OFR2 gives a neutral Pt vacancy (site 1 of 5) in TaNbPt14 (P4/mmm) (32-atom cell, from the pure elements) (remark: doubtful: it includes the strain energy of another functional's geometry) a formation energy of 0.9 eV.
HSE06+D3(BJ) gives a N atom occupying a S lattice site (site 1 of 5) in Sn3PtS5Se3 (Pm) (site fraction 1/10) a calculated widest gap near the Fermi level of 1.127 eV, a calculated gap between filled and empty levels of 1.127 eV, a net spin moment of the cell of 1 μB and a largest spin moment on one atom of 0.608 μB.